r2SCAN predicts that Cu<sub>4</sub>Ca<sub>2</sub>GeSb<sub>3</sub> (P-4m2, tetragonal) has a density of 6.31 g/cm³.

r2SCAN gives Ag9InGa2 (P4/mmm) an electrons per atom (filled shells, Ga 4s) of 1.5, a band centre from the Fermi level (filled shells, Ga 4s) of -6.37 eV, an electrons per atom (filled shells, Ga 4p) of 2.5 and a band centre from the Fermi level (filled shells, Ga 4p) of -3.34 eV.

r2SCAN gives Sn<sub>3</sub>NiCo<sub>2</sub>Sc<sub>3</sub> (P-62m, hexagonal) a resistivity times mean free path along worst axis of 41.8 ×10⁻¹⁶ Ω m².

r²SCAN+rVV10 gives Pt<sub>3</sub>CoTe<sub>8</sub> (C2/m, monoclinic) a mean Bader basin volume (Co) of 12.4 Å³, a mean Bader basin volume (Pt) of 21.0 Å³ and a mean Bader basin volume (Te) of 27.2 Å³.

r2SCAN predicts that Co<sub>5</sub>FeTi<sub>4</sub> (P4/mmm, tetragonal) has a plasma frequency of 3.76 eV, a rms Fermi velocity of 3.92 ×10⁵ m/s, a resistivity times mean free path of 14.5 ×10⁻¹⁶ Ω m², a lowest plasma frequency of 3.74 eV, a highest plasma frequency of 3.79 eV and a resistivity times mean free path along best axis of 14.3 ×10⁻¹⁶ Ω m².

HSE06 predicts that ordered Cs<sub>1.5</sub>Rb<sub>0.5</sub>Po (P-4m2, tetragonal) has a theoretical least direct gap of 2.16 eV, a theoretical band gap with spin-orbit coupling of 1.55 eV and a theoretical least direct gap with spin-orbit coupling of 1.57 eV.

HSE06 predicts that Cs2SrU2S7 (I4/mmm) has a theoretical band gap of 1.98 eV.

r2SCAN gives CaY3 (P-6m2) a states at the Fermi level per eV per atom of its element (Ca 3d) of 0.36 and a states at the Fermi level per eV per atom of its element (Y 4d) of 0.68.

r2SCAN predicts that Zn<sub>2</sub>BaSbAs (P4/nmm, tetragonal) (remark: metallic, and in good metals electrons carry most of the heat) has a bulk over shear modulus of 2.24, a longitudinal sound speed of 3.68 km/s, a transverse sound speed of 1.95 km/s, a mean sound speed of 2.18 km/s, a Debye temperature of 223 K and a minimum lattice thermal conductivity of 0.50 W/(m K).

r2SCAN gives AlCu<sub>6</sub>Sc<sub>2</sub> (P-3m1, trigonal) a nearest neighbours (Cu–Cu) of 2.43 Å, a nearest neighbours (Cu–Al) of 2.46 Å and a nearest neighbours (Sc–Cu) of 2.80 Å.

r²SCAN+U gives HfNpAcO<sub>6</sub> (P-31c, trigonal) a site moments (Np) of 1.83 μB and a site moments (O) of -0.03 μB.

r²SCAN+rVV10 predicts that PuY<sub>2</sub>Li<sub>3</sub>Te<sub>6</sub> (C2/m, monoclinic) has a mean Bader basin volume (Li) of 4.3 Å³, a mean Bader basin volume (Y) of 16.3 Å³, a mean Bader basin volume (Pu) of 22.8 Å³ and a mean Bader basin volume (Te) of 46.3 Å³.